Compound	Symmetry	System	Functional	Remark	Result
cubic O3Y2	#206	defect pair of substitutional nitrogen on the oxygen site and an yttrium monovacancy (N_O–V_Y), charge -1, spin 1/2, on the Y site with 6 O at a mean 2.28 Å, about C1 symmetry, nucleus: Y with 5 O at 2.21 to 2.34 Å and 1 N at 2.55 Å, 2.55 Å from the atom with the most spin	DD-PBE0 on HSE06 geometries	this charge is never the stable one	atomic spin population (Voronoi partitioning) 0.001 electrons
C	Fd-3m	Al on C's site next to Be on C's site, charge +1, spin 1, about C3v symmetry, nucleus: C with 3 C at 1.51 to 1.58 Å, 1 Be at 1.66 Å and 1 Al at 2.14 Å, 3.02 Å from the atom with the most spin, mean of 3 alike	hybrid DFT (HSE06)	-	¹³C isotropic hyperfine parameter a_iso 4.04 MHz; ¹³C anisotropic hyperfine parameter b (A∥ = a + 2b) 2.32 MHz; atomic spin population (Voronoi partitioning) 0.034 electrons; N_s↑ − N_s↓ in the atom's PAW sphere 0.002 electrons; p-projected spin magnetization within the atom's PAW sphere 0.025 electrons
amorphous SiO2 with 1.4 free OH groups per nm²	-	one impact of a neutral 25 eV Kr atom, projectile launched perpendicular to the surface, aimed to miss oxygen 0.6 Å deep by 0.34 Å and silicon 1.2 Å deep by 1.46 Å, 0 K substrate, depths taken from the highest host atom, negative above it	r²SCAN molecular dynamics	the total energy wasn't well conserved; one trajectory, not a mean; a learned potential made the glass	potential energy gain after 1.3 fs -0.02 eV; potential energy gain after 10.3 fs 0.17 eV; potential energy gain after 19.3 fs 1.99 eV; potential energy gain after 28.3 fs 6.01 eV; potential energy gain after 29.8 fs 6.28 eV; potential energy gain after 43.2 fs 9.95 eV
adsorbed Zn 5-mer on O-modified W(110) (2×1 adlayer, θ = 1/2, threefold-coordinated sites)	-	prior to any reaction with the substrate	DFT (PBEsol)	the same calculation in r2SCAN+rVV10 missed its lab check; a larger cell may hold a lower, longer shape; the flat form isn't level	ΔE(upright or heaped − flat-lying) 0.34 eV
m-HfO2(-111) carrying 2.3 terminal OH/nm², 2.3 bridging OH/nm² and 2.3 H2O/nm²	-	reaction O-H* + AlMe3 → O-AlMe2* + CH4 (first ligand exchange), surface cell area 1.31 nm²	ωB97M-V//r²SCAN+rVV10	not checked against measurements	reaction energy after desorption of the gaseous product, relative to the separated reactants -3.06 eV; energy change from the separated reactants to the separated products, at the energetically preferred site found -3.28 eV; energy of the adsorbed products relative to the separated reactants, before desorption -3.37 eV; energy needed to release the adsorbed product into the gas phase 0.31 eV
gaseous Co(iPr-amd)2	-	name: bis(N,N'-diisopropylacetamidinato)cobalt	binary-encounter-Bethe (BEB) theory on Hartree-Fock orbitals with an ωB97M-V threshold	not checked against measurements; its ionization threshold is unsure	total electron-impact ionization cross section at the peak 51.0 Å²; incident electron energy at maximum ionization cross section 80 eV
silicon nitride wet-etch step in which H2O cleaves the Si-N bond of the model cluster SiF3-NHSi(NH2)3 in aqueous solution	-	+3 explicit H2O, pure H2O, associative	ωB97M-V/C-PCM//B3LYP-D4	this method missed its lab check	ΔG of the product complex vs. separated reactants (25 °C) -41.2 kJ/mol
reaction 3 Al(CH3CH(CH2)CH3)3(g) + Ni(CH2CHCH2)Cp(g) → NiAl(s) + Al(CH3CH(CH2)CH3)2Cp(g) + Al(CH3CH(CH2)CH3)2(CH2CHCH2)(g) + 5 CH3C(CH2)CH3(g) + 5/2 H2(g)	-	-	ωB97M-V with measured sublimation enthalpies and rev-vdW-DF2's formation energy of the solid	this method missed its lab check	enthalpy of reaction at 298 K 0.62 eV
CuAu-I ordered In0.5Ga0.5As	#115	defect pair of substitutional carbon on the arsenic site and substitutional tin on the indium site (C_As–Sn_In), In and Ga in alternate (001) planes (the real alloy is mostly random), charge 0, atom: Sn with 1 C at 2.21 Å and 3 As at 2.65 to 2.67 Å, part of the defect	PBEsol ΔSCF on r²SCAN geometries	such values missed their lab check, which had only other elements; one k-point can split like atoms by about 0.3 eV	Sn 3d core-level shift with respect to Sn_In in the +1 charge state -0.23 eV
N2OSi2	#36	defect pair of substitutional phosphorus on the silicon site and substitutional phosphorus on the silicon site (P_Si–P_Si), charge -1, spin 1/2, about C1 symmetry, nucleus: Si with 1 O at 1.63 Å and 3 N at 1.71 to 1.74 Å, 2.98 Å from the atom with the most spin	r²SCAN on HSE06 geometries	this charge is never the stable one	atomic spin population (Voronoi partitioning) 0.013 electrons
amorphous InGaZnO_x (In/Ga/Zn molar ratio 1/2/1)	-	In atom (neighbours O at 2.09, 2.12, 2.13, 2.16 and 2.34 Å; nearest metal Ga at 3.06 Å; 4.86 Å from the defect) at an O vacancy holding one H (charge 0; as H on metal; the missing O was bonded to 1 In, 1 Ga and 1 Zn; nearest metals Zn at 1.7 Å, Ga at 2.0 Å, In at 2.6 Å, Ga at 3.1 Å and Ga at 3.3 Å)	DFT (r2SCAN)	not checked against measurements; a learned potential made the glass; it may ionize in a larger cell; this method's Ga and In couplings were 30 to 70% too small in two measured radicals; the isotropic part lacks core polarization; this form is never the stable one in HSE06	isotropic ¹¹⁵In HFCC 269 MHz; smallest-magnitude principal value of the ¹¹⁵In hyperfine tensor 267 MHz; principal ¹¹⁵In hyperfine coupling constant of intermediate magnitude 268 MHz; A_max(¹¹⁵In) (hyperfine principal value of largest magnitude) 272 MHz
initially bare Ru(10-10), after adsorbing 6.5 I per nm²	-	reaction HI(g) → I(surface) + 1/2 H2(g), 0.92 nm² cell	r²SCAN+rVV10	this method missed its lab check; its electronic state is in doubt; r2SCAN+rVV10's magnetism here may be an artefact	mean energy of reaction for building up this coverage from zero -2.46 eV
non-crystalline In2O3	-	In atom (neighbours O at 2.04, 2.14, 2.18, 2.21 and 2.45 Å; H at 1.87 Å; nearest metal In at 3.27 Å; 1.87 Å from the defect) at an O vacancy holding one H (charge -1; as H on metal; the missing O was bonded to 3 In; nearest metals In at 1.7 Å, In at 1.9 Å, In at 2.2 Å, In at 3.3 Å and In at 3.7 Å)	DFT (r2SCAN)	not checked against measurements; a learned potential made the glass; the structure isn't a minimum in HSE06; it may ionize in a larger cell; metals trap two of the electrons, and in HSE06 such forms are almost never as stable as charge +1; without the cell's charged background, about 0.2 eV higher per unit of positive charge; with the core hole its sign may differ	initial-state chemical shift of the In 1s binding energy from its mean in the defect-free film -0.26 eV; change in the atom's initial-state In 1s binding energy on introducing the defect -0.02 eV
gas-phase ligand exchange Mo((CH3)3CN)2(N(CH3)2)2 + SiH2Cl2 → MoH((CH3)3CN)2(N(CH3)2) + SiHCl2N(CH3)2	-	-	ωB97X-D3(BJ)	-	entropy of the singlet transition state relative to the separated reactants at 298 K and 1 bar -230.5 J/(mol K); ZPE correction to the singlet barrier height measured from the isolated reactants 12.5 kJ/mol
decomposition of surface-bound CCHCHCHCO to surface-bound CCHCHCHC and oxygen adatom on Pt(111)	-	-	RPBE//rev-vdW-DF2	-	forward barrier E_a,fwd, referenced to the adsorbed reactant 2.28 eV
(001) surface of CuCl2	-	reaction Cu* + 2 Cl* + Hacnac(g) → Cu vacancy + CuCl(acnac)(g) + HCl(g) (acnac = 4-iminopent-2-en-2-olate) at a top Cu atom (originally bonded to 4 Cl), surface unit cell of 1.67 nm²	rev-vdW-DF2//r²SCAN+rVV10	r2SCAN+rVV10 missed its lab check on which materials etch; a lower magnetic state may exist; its electronic state is in doubt	overall energy of reaction per atom etched 2.44 eV
sapphire (Al2O3)	-	defect pair of substitutional chlorine on the oxygen site and substitutional yttrium on the aluminum site (Cl_O–Y_Al), charge +2, spin 1/2, about C1 symmetry, nucleus: Cl with 3 Al at 2.15 to 2.25 Å and 1 Y at 2.55 Å, part of the defect, 6.12 Å from the atom with the most spin	PBEsol on HSE06 geometries	the isotropic part lacks core polarization; in a test radical the isotropic part was over 25% off the all-electron value	³⁵Cl isotropic hyperfine coupling constant 0.74 MHz; anisotropic ³⁵Cl hyperfine parameter b (A∥ = a + 2b) 1.62 MHz
Mo	Im-3m	free-standing 2.9 nm thick (110) film, 13 atomic layers, with 7.1 F atoms/nm² adsorbed in an ordered layer on the top face	PBEsol on rescaled r²SCAN geometries	not checked against measurements	fluorine adsorption energy ΔE_ads per adatom (referenced to ½ F2, negative if favorable, without zero-point correction) -4.07 eV
amorphous In-Zn mixed oxide with a molar In-to-Zn ratio of 1:3	-	In atom (with a share of the trapped electrons; neighbours O at 2.12, 2.17, 2.27 and 2.31 Å; nearest metal Zn at 2.85 Å; 1.68 Å from the defect) at an O vacancy (charge 0; the missing O was bonded to 1 In and 3 Zn; nearest metals In at 1.7 Å, Zn at 1.8 Å, Zn at 2.1 Å, Zn at 2.5 Å and In at 3.3 Å)	LAK on r²SCAN geometries	such values missed their lab check, which had only other elements; a learned potential made the glass; it may ionize in a larger cell; the sign means little, as η is near 1	¹¹⁵In nuclear quadrupole coupling constant (C_Q) -236 MHz; asymmetry η_Q of the quadrupole coupling tensor 0.88
the reactant complex of the gas-phase abstraction HfI4 + SiCl3 → HfI3 + SiCl3I	-	doublet	PW6B95-D3(BJ)//ωB97X-D3(BJ)	not checked against measurements; strong spin-orbit coupling is left out	enthalpy relative to the separated reactants at 298 K -47.6 kJ/mol
reaction SiH3Cl* → SiH2Cl* + H* on Si-terminated NbSi2(10-12) precovered with 3.9 N(CH3)2 per nm²	-	1.53 nm² surface supercell	optB88-vdW//rev-vdW-DF2	the same calculation in rev-vdW-DF2 missed its lab check on clean surfaces' barriers; an adsorbed state may be short-lived; the layer rearranges into a higher form than its reference, and a lower one may exist	forward barrier E_a,fwd, referenced to the adsorbed reactant 0.34 eV
HfS2(P-3m1):Nb_Hf 4.17%, 6.2×10²⁰ cm⁻³	-	bulk layered crystal, periodic array of neutral dopants, at the undoped r2SCAN+rVV10 lattice, site symmetry 2/m, no spin-orbit coupling	TASK on r²SCAN+rVV10 geometries	not checked against measurements; another form is close in energy, and other methods may prefer it	computed band-centre energy of the second-lowest majority-spin gap-state band, referenced to the VBM 1.54 eV; computed onset of the second-lowest majority-spin impurity band in the band gap above the VBM 1.46 eV; computed top of the second-lowest majority-spin impurity band in the band gap, measured from the valence-band maximum 1.59 eV; band filling of the second-lowest majority-channel impurity band inside the gap 0.0 %; fraction of the second-lowest majority-spin impurity band in the gap localized on Nb 61 %; projection of the second-lowest majority-spin in-gap impurity band onto the atoms adjacent to Nb 15 %
the aqueous cleavage of the Si-N bond of SiF3-NHCH3 (a cluster model of SiCN) by H3PO4	-	3 further explicit waters, etchant at 1 mol/L, associative path	r²SCAN-D4/SMD//B3LYP-D4	this method missed its lab check	ΔG(separated reactants → adduct Int4) at 25 °C -70.9 kJ/mol; ΔG of TS5 (Si–N cleavage) vs. separated reactants at 25 °C -6.9 kJ/mol; ΔG of the product complex vs. separated reactants (25 °C) -100.1 kJ/mol
bare (110) facet of GaSb	-	etch step *Ga + *SbH2 + HF(g) → *Ga-F + SbH3(g) (HF turning SbH2 into SbH3; once the site has reacted with 2 HF), surface unit cell of 1.58 nm²	r²SCAN+rVV10	not checked against measurements; a better way to the gas may need less; the reference surface relaxed to a lower form	energy of the desorbed gaseous product relative to its adsorbed state 0.91 eV